When wurtzite GaN with Li on 12.5% of the cation sites and Zr on 25% of the cation sites (stress-free, one quasi-random Ga30Zr12Li6N48 cell) is calculated with r2SCAN+rVV10 (remark: not checked against measurements), the static permittivity perpendicular to c (at fixed strain) is 11.40 and the static permittivity along c (at fixed strain) is 18.49. We ran DFT (PBEsol) on beryllium- and tin-codoped wurtzite AlN, with 4.17% and 4.17% of cation sites occupied, respectively (fully relaxed, single Al44Be2Sn2N48 SQS) and found that its static permittivity perpendicular to c (at fixed strain) is 8.62 and its static permittivity along c (at fixed strain) is 10.18. We ran HSE06 hybrid DFT on wurtzite Al0.75Sc0.25N with Mg on 2.08% of the cation sites and Zr on 2.08% of the cation sites (stress-free, one quasi-random Al34Sc12ZrMgN48 cell) and found that its static permittivity perpendicular to c (at fixed strain) is 9.08 and its static permittivity along c (at fixed strain) is 12.21. When lithium- and gallium-codoped wurtzite ZnO, with 25% and 25% of cation sites occupied, respectively (fully relaxed, single Zn24Li12Ga12O48 SQS) is calculated with HSE06 hybrid DFT (remark: not checked against measurements), the static permittivity perpendicular to c (at fixed strain) is 8.59 and the static permittivity along c (at fixed strain) is 9.09. We ran HSE06 hybrid DFT on wurtzite AlN with In on 8.33% of the cation sites and La on 8.33% of the cation sites (stress-free, one quasi-random Al40In4La4N48 cell) and found that its static permittivity perpendicular to c (at fixed strain) is 9.62 and its static permittivity along c (at fixed strain) is 11.26. When wurtzite Al0.83Sc0.17N with oxygen substituted on 12.5% of anion sites and a compensating cation-vacancy concentration of 4.17% of cation sites (fully relaxed, single Al38Sc8N42O6 SQS) is calculated with r2SCAN+rVV10, the static permittivity perpendicular to c (at fixed strain) is 8.22 and the static permittivity along c (at fixed strain) is 12.53. We ran r2SCAN+rVV10 on wurtzite Al0.67Sc0.33N with Si on 12.5% of the cation sites and compensating vacancies on 4.17% of the cation sites (stress-free, one quasi-random Al24Sc16Si6N48 cell) and found that its static permittivity perpendicular to c (at fixed strain) is 9.85 and its static permittivity along c (at fixed strain) is 12.79. We ran DFT-LDA on wurtzite AlN alloyed with Ga at 66.7% of the cation sites (fully relaxed, single Ga32Al16N48 SQS) and found that its static permittivity perpendicular to c (at fixed strain) is 9.12 and its static permittivity along c (at fixed strain) is 10.19. We ran r2SCAN meta-GGA on wurtzite Al0.75Sc0.25N with Ge on 12.5% of the cation sites and compensating vacancies on 4.17% of the cation sites (stress-free, one quasi-random Al28Sc12Ge6N48 cell) and found that its static permittivity perpendicular to c (at fixed strain) is 9.55 and its static permittivity along c (at fixed strain) is 15.03. When w-ZnO with 4.17% Ga and 2.08% compensating vacancies on the cation sublattice (fully relaxed, single Zn45Ga2O48 SQS) is calculated with DFT-LDA (remark: not checked against measurements), the static permittivity perpendicular to c (at fixed strain) is 9.36 and the static permittivity along c (at fixed strain) is 10.70. We ran r2SCAN meta-GGA on lithium- and zirconium-codoped wurtzite GaN, with 4.17% and 8.33% of cation sites occupied, respectively (fully relaxed, single Ga42Zr4Li2N48 SQS) (remark: not checked against measurements) and found that its static permittivity perpendicular to c (at fixed strain) is 10.32 and its static permittivity along c (at fixed strain) is 11.97. We ran r2SCAN+rVV10 on w-AlN with 6.25% Si and 2.08% compensating vacancies on the cation sublattice ((0001) film, biaxial strain ε = -1%, one quasi-random cation arrangement in an Al44Si3N48 cell) (remark: not checked against measurements) and found that its static permittivity perpendicular to c (at fixed strain) is 7.77 and its static permittivity along c (at fixed strain) is 9.13.